Calculated properties

| Crystal | System | Method | Remark | Result |
|---|---|---|---|---|
| the reaction CH3CCHC(CH2)O* → CH2CCHC(CH2)O* + H* on Mo(110) | - | harmonic transition-state theory on RPBE//rev-vdW-DF2 | - | lg(k$_{fwd}$/s⁻¹) at 200 °C 8.2; lg(k$_{fwd}$/s⁻¹) at 300 °C 9.0; lg(k$_{fwd}$/s⁻¹) at 400 °C 9.6; log10 of the backward rate constant in site⁻¹ s⁻¹ at 300 °C and unit coverages 7.2 |
| ε-TaN(10$\bar{1}$1) surface reaction TaNCl$_{3}$(ad) + H(ad) → TaNCl$_{2}$(ad) + HCl(ad) (N termination) | - | harmonic transition-state theory on RPBE//rev-vdW-DF2 | probably too high; only an estimate, as no saddle converged; a reactant or product has no intact minimum | 200 °C forward rate constant per site at unit coverages, log10(k/s⁻¹) -13.6; 300 °C forward rate constant per site at unit coverages, log10(k/s⁻¹) -8.5; 400 °C forward rate constant per site at unit coverages, log10(k/s⁻¹) -5.0 |
| reaction Ti(cyclo[CCHCHCHCH])* → Ti* + cyclo[CCHCHCHCH]* on Si-terminated C54-TiSi2(111) precovered with 8.8 Si per nm² | 1.36 nm² cell | harmonic transition-state theory on RPBE//rev-vdW-DF2 | the surface itself rearranges; the saddle is mainly another motion than the bond's breaking | lg(k$_{fwd}$/s⁻¹) at 200 °C -15.3; lg(k$_{fwd}$/s⁻¹) at 300 °C -10.3; lg(k$_{fwd}$/s⁻¹) at 400 °C -6.7; log10 of the backward rate constant in site⁻¹ s⁻¹ at 300 °C and unit coverages 3.8 |
| reaction dmpd* → CH3C(CH)CHC(CH2)CH3* + H* on Ru(10-15) | dmpd: 2,4-dimethylpentadienyl | harmonic transition-state theory on RPBE//rev-vdW-DF2 | - | lg(k$_{fwd}$/s⁻¹) at 200 °C 6.6; lg(k$_{fwd}$/s⁻¹) at 300 °C 7.8; lg(k$_{fwd}$/s⁻¹) at 400 °C 8.7; log10 of the backward rate constant in site⁻¹ s⁻¹ at 300 °C and unit coverages 11.3 |